DFT results

## Ba3YSb3 in C2/c, neutral Sb vacancy (next to 6 Ba and 1 Y), 28-atom cell, from the pure elements
SCAN+rVV10 results
remark: doubtful: it includes the strain energy of another functional's geometry
defect formation enthalpy ΔH_f: 3.36 eV

## TaIrCo4 in F-43m, neutral Co vacancy, 24-atom cell, from the pure elements
PET-OMat-S (machine-learned potential) results
defect formation enthalpy ΔH_f: 1.19 eV

## YFePdSi2 in I-4m2, neutral Va_Fe defect, 25-atom host supercell, chemical potentials taken from the elemental phases
DFT (r2SCAN) results
defect formation enthalpy ΔH_f: 0.57 eV

## Ti3Ta2Nb2Ru7 in Pm, neutral Ti vacancy (site 3 of 3), 28-atom cell, from the pure elements
SevenNet-l3i5 (machine-learned potential) results
defect formation enthalpy ΔH_f: 1.98 eV

## Mg2CdZnTe4 in Cm, neutral Mg_Cd defect, 32-atom host supercell, chemical potentials taken from the elemental phases
DFT (r2SCAN) results
defect formation enthalpy ΔH_f: -0.97 eV

## HfZrPtTe6 in P3m1, neutral Va_Te defect (site 5 of 6), 36-atom host supercell, chemical potentials taken from the elemental phases
DFT (r2SCAN) results
remark: doubtful: it includes the strain energy of another functional's geometry
defect formation enthalpy ΔH_f: 1.61 eV

## Sr3Nb2O7 in I4/mmm, neutral Va_Nb defect, 24-atom host supercell, chemical potentials taken from the elemental phases
r2SCAN+D3(BJ)-ATM results
defect formation enthalpy ΔH_f: 5.94 eV

## defect chalcopyrite CdAl2S4 in I-4, neutral Cd vacancy, 35-atom cell, from the pure elements
SevenNet-0+D3(BJ) (machine-learned potential) results
defect formation enthalpy ΔH_f: 3.18 eV

## Ti4Rh3 in R-3, neutral Ti_Rh defect, Rh-rich environment, 28 atoms per supercell
PET-MAD-S 1.6 (machine-learned potential) results
defect formation enthalpy ΔH_f: 2.36 eV

## Sr2TiRuO6 in Fm-3m, neutral Va_Ru defect, 40-atom host supercell, chemical potentials taken from the elemental phases
r2SCAN+D3(BJ)-ATM results
remark: doubtful: it includes the strain energy of another functional's geometry
defect formation enthalpy ΔH_f: 5.62 eV

## TiCoAl5 in P4/mmm, neutral Co_Al defect (11-fold site), 28-atom host supercell, chemical potentials taken from the elemental phases
r2SCAN-L results
remark: doubtful: it includes the strain energy of another functional's geometry
defect formation enthalpy ΔH_f: 0.66 eV

## BaFeO6I in P312, neutral I_i defect, 27-atom host supercell, chemical potentials taken from the elemental phases
r2SCAN+rVV10 results
remark: not the ground state
defect formation enthalpy ΔH_f: 2.91 eV

## Al2S3 (aluminum sulfide) in R-3, neutral Va_S defect, Al-rich environment, 70 atoms per supercell
PET-OMAD-S (machine-learned potential) results
defect formation enthalpy ΔH_f: 2.07 eV

## MnCo3B2 in Fmm2, neutral Mn_Co defect (next to 4 B, 7 Co and 4 Mn), 36-atom host supercell, chemical potentials taken from the elemental phases
DFT (r2SCAN) results
remark: doubtful
defect formation enthalpy ΔH_f: -0.10 eV

## BaCo2Ga9 in P6/mmm, neutral Va_Ga defect (10-fold site), 24-atom host supercell, chemical potentials taken from the elemental phases
vdW-DF-cx results
remark: doubtful: it includes the strain energy of another functional's geometry
defect formation enthalpy ΔH_f: 1.37 eV

## LiIr2AgO6 in R3, neutral Va_Li defect, 40-atom host supercell, chemical potentials taken from the elemental phases
PET-MAD-S 1.6 (machine-learned potential) results
defect formation enthalpy ΔH_f: 3.70 eV

## Cd6HgSe7 in R3m, neutral Se vacancy (site 4 of 7), 42-atom cell, from the pure elements
r2SCAN+SOC results
remark: doubtful: it includes the strain energy of another functional's geometry
defect formation enthalpy ΔH_f: 3.07 eV

## HfPd8Al2 in Immm, neutral Hf_i defect, 33-atom host supercell, chemical potentials taken from the elemental phases
DFT (r2SCAN) results
defect formation enthalpy ΔH_f: -1.41 eV

## BeZn2Se2Te in P3m1, neutral Te vacancy, 24-atom cell, from the pure elements
PET-OMat-S (machine-learned potential) results
defect formation enthalpy ΔH_f: 3.53 eV

## Mg3Y3PtCuAl in P3, neutral Pt_i defect, 27-atom host supercell, chemical potentials taken from the elemental phases
DFT (r2SCAN) results
defect formation enthalpy ΔH_f: -1.22 eV

## LaScPd2 in P4/mmm, neutral Pd-on-Sc antisite, 32-atom cell, from the pure elements
DFT (r2SCAN) results
defect formation enthalpy ΔH_f: 0.92 eV

## Hf5SSe9 in P3m1, neutral Va_Se defect (site 3 of 9), 45-atom host supercell, chemical potentials taken from the elemental phases
MACE-MPA-0+D3(BJ) (machine-learned potential) results
defect formation enthalpy ΔH_f: 3.15 eV

## La8Bi3Te4Se in R-3m, neutral Se_Te defect (site 1 of 2), 32-atom host supercell, chemical potentials taken from the elemental phases
PET-MAD-S 1.6 (machine-learned potential) results
defect formation enthalpy ΔH_f: -0.34 eV

## Hf5Pt3 in I4/mcm, neutral Va_Pt defect (8-fold site), Hf-rich environment, 32 atoms per supercell
r2SCAN+SOC results
remark: doubtful: it includes the strain energy of another functional's geometry
defect formation enthalpy ΔH_f: 2.49 eV